| Crystal | Space group | Case | Functional | Result |
|---|---|---|---|---|
| K3SbO3 | P213 | (201) surface | r²SCAN+rVV10 | E<sub>surf</sub> 0.48 J/m^2 |
| MgMoB4 (1 1 2) surface | #71 | - | PET-MAD | non-dissociative N<sub>2</sub> adsorption energy for structures optimised and evaluated with a machine-learning interatomic potential -0.76 eV |